Simulation summary

* Sn at the Σ5 (210)[001] symmetric tilt grain boundary in fcc Ir, substituting for Ir, 1.21 solute atoms per nm²: r2SCAN smallest distance between an tin atom and any iridium atom 2.83 Å, Sn solute Bader net charge 1.05 e, segregation-induced normal expansion of the grain boundary, relative to the undecorated boundary 0.06 Å